With PBE0-D3(BJ)/SMD//B3LYP-D4, we obtain for Ge-Si bond oxidation in an aqueous medium with HO2⁻ as the oxidant (SiGe represented by a GeH(SiH3)(OH)-SiH3 cluster) (3 additional explicit water molecules, 1 M etchant, stepwise oxidation) (remark: this method missed its lab check; ωB97M-V's barriers for Ge and SiGe are far above those from measured etch rates) a Gibbs energy barrier at 25 °C (largest rise from the reactants or any minimum reached first) of 28.6 kJ/mol and a log10 of the Eyring rate per bond in s⁻¹ (25 °C, 1 mol/L of etchant) of 7.8.